Simulation summary

HISS run on Co3Ni (Pm-3m), at 3 GPa finished: wavenumber of the lowest-lying optical phonon at the Brillouin zone centre (negative if imaginary) = 212.0 cm⁻¹
DFT-r2SCAN run on monoclinic CsKPdO2 (C2/m) finished: volume per atom = 18.7 Å³/atom
rVV10 run on trigonal HfSn3SSe7 (P3m1), -1.2% biaxial strain in the (0001) plane finished: strain-induced change in total energy = 2.757 meV per atom, avg. in-plane stress (+ = tension) = -1.425 GPa
DFT-r2SCAN run on Mo2AlRh (Pmm2) finished: formation energy from the elements = -0.19 eV per atom